Simulation summary

Q: What does TASK give for a V_O centre in the near-interface region of the SiO2/4H-SiC(11-20) system (2.0 Å from interface 1 in a-SiO2, coordinated by 2 Si) (remark: one site in one model; a metastable level in HSE06; the same calculation in HSE06 missed its lab check)?
A: The transition level above valence band of 4H-SiC (+2/+1) is 0.13 eV.